Calculated properties

- ordered InPSTe$_{2.5}$Se$_{0.5}$ [P1], uniaxially strained by +0.5% along [010]: PET-OMAD-S (machine-learned potential) volume 30.0 Å³/atom